Hf4CuP [P4/mcc, tetragonal], neutral copper vacancy defect, Cu-rich / r²SCAN / formation energy 1.43 eV
ZrO2 (zirconia) [P42/nmc, tetragonal], argon interstitial / HSE06 (remark: further charges may be stable) / zero phonon line (hole capture at charge -1) 5.35 eV / relaxation energy (hole capture at charge -1) 0.43 eV / emission peak if radiative (hole capture at charge -1) 4.92 eV / emission width at 300 K (hole capture at charge -1) 0.35 eV
rock-salt gadolinium monotelluride, (100) surface plane, top layer GdTe, then GdTe / r²SCAN+rVV10 / tensile surface stress averaged over directions 1.2 N/m
MnF5 [Pnma], (110) surface, ending in 2 F over 3 F / r²SCAN+rVV10 (remark: The electron affinity lies outside the usual range, so it may be wrong) / moment within spheres of topmost atoms (Mn) 1.66 μB
BaB2Se6 [Cmce, orthorhombic], substitutional bromine impurity at the selenium site, site 8f at 0 0.1 0.36 / r²SCAN with HSE06 band edges (remark: further charges may be stable) / transition level above valence band (+1/-1) 1.08 eV / transition level below conduction band (+1/-1) 1.63 eV
Sr2FeO3Br [P4/nmm, tetragonal] / r²SCAN+U+rVV10 / exfoliation energy 19.8 meV/Å² / exfoliation energy 22 meV/atom / layer ionisation energy 6.59 eV / layer electron affinity 3.74 eV
NaZnP [P4/nmm, tetragonal], phosphorus-on-zinc antisite, in the growth that favours it most / r²SCAN with HSE06 band edges (remark: further charges may be stable) / formation energy with Fermi level at valence band top (charge +3) 1.33 eV / formation energy with Fermi level at valence band top (charge +2) 1.64 eV / formation energy with Fermi level at valence band top (charge +1) 2.03 eV / formation energy with Fermi level at valence band top (charge 0) 2.91 eV / formation energy with Fermi level at valence band top (charge -1) 3.05 eV / formation energy with Fermi level at valence band top (charge -2) 4.49 eV
AlSiTe3 [P-31m, trigonal] / r²SCAN+rVV10 / layer ionisation energy 5.62 eV / layer electron affinity 3.94 eV / layer thickness between outermost nuclei 3.53 Å / layer strain when freed 0.0 % / layer spacing in the crystal 7.15 Å / shortest contact between layers 4.13 Å